Computed values

1. GdHfB4 in P6/mmm: r2SCAN energy of formation -0.82 eV per atom
2. Ag2HfIrO5 in P2_1/c, no. 14: r2SCAN energy of formation -1.55 eV per atom
3. TiNi5Ge in I4mm, no. 107: r2SCAN energy of formation -0.36 eV per atom
4. ScTi3N5 in P3m1: r2SCAN energy of formation -1.76 eV per atom
5. BePtSe3 in C2/m, no. 12: r2SCAN+rVV10 energy of formation -0.48 eV per atom
6. Fe3CoCuAl5 in Pm: r2SCAN energy of formation -0.28 eV per atom
7. Nb6Si in C2/m, no. 12: r2SCAN energy of formation -0.28 eV per atom
8. Ba3IrO5 in I4/mmm: r2SCAN energy of formation -2.21 eV per atom
9. Zn2InAsN4 in I-42m: r2SCAN energy of formation -0.11 eV per atom
10. SrPd3Si5 in R3m, no. 160: r2SCAN energy of formation -0.47 eV per atom
11. Fe2Al2Si3 in P-1, no. 2: r2SCAN energy of formation -0.19 eV per atom
12. Cu2TiO3(SeO3) in P-1, no. 2: r2SCAN+rVV10 energy of formation -1.49 eV per atom
13. HfO(C2O4) in Pnna: r2SCAN+rVV10 energy of formation -2.11 eV per atom
14. Pr2Cd3Sb4 in Pnma, no. 62: r2SCAN+rVV10 energy of formation -0.66 eV per atom
15. Sr8Ni4O15 in C2/m, no. 12: r2SCAN energy of formation -2.26 eV per atom
16. V6Fe3B in Cmcm: r2SCAN energy of formation -0.25 eV per atom
17. Be7C2N2 in P-4m2, no. 115: r2SCAN energy of formation -0.62 eV per atom
18. WRu in Pmma, no. 51: r2SCAN energy of formation 0.11 eV per atom
19. Pb2TiTcO6 in C2/m, no. 12: r2SCAN energy of formation -2.01 eV per atom
20. MnAlSi2 in P4_2/mnm, no. 136: r2SCAN energy of formation -0.08 eV per atom
21. tetragonal spinel zinc manganite: r2SCAN+U energy of formation -1.97 eV per atom [experiment: formation enthalpy -1337 kJ/mol (hetaerolite, 298.15 K)]
22. YCoTiI7 in C2/m, no. 12: r2SCAN+U+rVV10 energy of formation -1.01 eV per atom
23. LiLaRe2O6 in R3, no. 146: HSE06 energy of formation -2.05 eV per atom
24. LaYMgO4 in Pbcm: r2SCAN energy of formation -3.45 eV per atom